First-principles data

1. lutetium orthoniobate (P-4m2), at 5 GPa: PBEsol volume 11 Å³/atom
2. fcc elemental thallium, +3% shear strain between [001] and [110]: LDA density of states within about 0.2 eV of the Fermi level 0.516 states/eV per atom, mean Fermi velocity 11.94 10⁵ m/s, energy relative to the unstrained cell 0.747 meV/atom, shear stress 0.196 GPa
3. lithium zinc antimonide (P63mc), +1.2% uniaxial strain along [010]: PET-OMat-S (machine-learned potential) volume 21 Å³/atom
4. HfNbTi2O8 (Cmmm): CHGNet 0.3.0 (machine-learned potential) (remark: without LO-TO splitting) top optical phonon 644 cm-1
5. Ag3Sb (Pm-3m), at 10 GPa: PW91 density of states within about 0.2 eV of the Fermi level 0.271 states/eV per atom
6. Sc4IrPtGa2 (R-3m), +0.8% biaxial strain in the (0001) plane: PET-OMat-S (machine-learned potential) volume 18 Å³/atom
7. YHF (F-43m), at 12 GPa: r2SCAN volume 12 Å³/atom
8. MgZn2O3 (Cmc21), +1.5% biaxial strain in the (001) plane: LDA mean electron mass 0.23 m_e
9. CaSrZr2O6 (P4/mmm), at 3 GPa: HSE06@PBE computed band gap 5.2 eV
10. Cu2Ga3Al3 (P-4m2), at 10 GPa: PBEsol change in volume -8.226 %
11. Pb2SnTiO6 (P4mm): MACE-MPA-0 (machine-learned potential) volume 14 Å³/atom
12. TaSbO5 (P1), P1 order with 33% unlike pairs: SevenNet-l3i5 (machine-learned potential) volume 14 Å³/atom
13. K3RbSeTe4 (Imm2), -1.5% biaxial strain in the (001) plane: PBE energy relative to the unstrained cell 2.119 meV/atom, mean in-plane stress, positive in tension -0.423 GPa
14. NbV3Se8 (C2/m): PBEsol volume 19 Å³/atom
15. Ni8As6BiSb (Fmm2), -1.5% uniaxial strain along [001]: PBE volume 16 Å³/atom
16. SrCd2P2 (P-3m1): SevenNet-0 (machine-learned potential) (remark: without LO-TO splitting) top optical phonon 241 cm-1